Calculations on the (010) surface plane of Fe-Co compound Fe5Co (space group Cmmm) (film thickness 6.0 Å) with r2SCAN yield a work function of 4.9 eV.